formula; space group; system; experiment; theory; result
Ga2SeTe2; Imm2; at 2 GPa; -; LDA; atomic volume 26.7 Å³ per atom
monoclinic Ga2S3; Cc; -; optical gap = 3.44 eV (α, monoclinic); rev-vdW-DF2; theoretical energy band gap 1.69 eV